r2SCAN+U gives double perovskite CrO6RuSr2 (Fm-3m) a net spin moment of 0.0 μB per atom. r²SCAN gives the sodium calcium nitride NaCaN (P4/mmm) an E_form of -0.3 eV atom⁻¹. r2SCAN+U gives the vanadium oxide V5O12 (Imm2) a net spin moment of 0.0 μB per atom. HSE predicts that the silver scandium selenide AgScSe2 (R-3m) has a calculated electronic band gap of 1.9 eV. r²SCAN gives the lithium terbium oxide LiTbO2 (C2/m) an average volume per atom of 13 Å^3/atom. HSE gives Cs2NiPSb (P2_1/m) a calculated electronic band gap of 1.4 eV. r2SCAN+rVV10 gives the rubidium antimonide Rb3Sb7 (R3m) an average volume per atom of 46 Å^3/atom. r²SCAN gives Mn3B (R-3m) a volumetric mass density of 3.99 g cm⁻³, an energy above the convex hull of competing phases of 667 meV atom⁻¹, a cohesive energy of 3.54 eV atom⁻¹ and a DOS at the Fermi level of 0.40 per eV per atom.